We ran r²SCAN on In5Pu (Cmmm, no. 65) and found that its formation energy is -0.25 eV per atom.